First-principles data

TiVRh (space group P2/c), under an applied pressure of 5 GPa by PBEsol → average volume per atom 13.7 Å^3/atom